the first transition state in the aqueous cleavage of the Si-Ge bond of Si(OH)-Ge at a corner of a ten-atom cage cut from silicon and capped with H, as on a (111) face, with Si elsewhere (a cluster model of SiGe) by HF, 3 further explicit waters, etchant at 1 mol/L, associative path; at this point: Si-F forms and 2 H transfers by B3LYP-D4/C-PCM → Si-Ge distance (bond to the leaving group) 2.411 Å, magnitude of the imaginary frequency 401 cm-1, Si-F distance (forming bond) 1.936 Å, angle between the forming bond and the bond to the leaving group 87 degrees
the first transition state in the aqueous cleavage of the Si-Ge bond of Si(GeH3)(OH)2-GeH3 (a cluster model of SiGe) by F⁻, no further explicit waters, etchant at 1 mol/L, associative path; at this point: Si-F forms by B3LYP-D4/C-PCM → Si-Ge distance (bond to the leaving group) 2.389 Å, magnitude of the imaginary frequency 156 cm-1, Si-F distance (forming bond) 2.356 Å, angle between the forming bond and the bond to the leaving group 78 degrees
second intermediate along the reaction coordinate for Si–Ge cleavage by HF2⁻ in water (SiGe modeled as a SiF3-Ge(GeH3)3 cluster), 3 further explicit waters, etchant at 1 mol/L, associative path; at this point: adduct by B3LYP-D4/C-PCM → Si-Ge distance (bond to the leaving group) 2.474 Å